Simulation summary

crystal, symmetry, system, theory, VBM depth below vacuum [eV]
(001) monoclinic niobium tetrachloride surface, #12, "terminated by 2 Cl over Cl, from the bulk band edges", hybrid DFT (HSE06), 7.31
(101) monoclinic RbZn4B3O9 surface, #13, "terminated by 2 O over Zn and B, from the bulk band edges", hybrid DFT (HSE06), 7.58
SrGe2, Pnma, "(001) surface, ending in Sr over 2 Ge, from the bulk band edges", DFT (r2SCAN), 3.08
(100) monoclinic Mg3MnO8B2 surface, #12, "terminated by O over Mg, O and B, from the bulk band edges", r2SCAN+U, 6.85
(110) monoclinic FeBF5 surface, #15, "terminated by F over BF, from the bulk band edges", hybrid DFT (HSE06), 7.97
(100) monoclinic ZnLu2O4 surface, #12, "terminated by O over O and Lu, from the bulk band edges", hybrid DFT (HSE06), 7.37
Zn4MnS5, Cm, "(010) surface, ending in Zn4MnS5 over Zn4MnS5, from the bulk band edges", hybrid DFT (HSE06), 6.68
Ag2Al2SeS3, C2, "(110) surface, ending in Ag over S, from the bulk band edges", DFT (r2SCAN), 6.08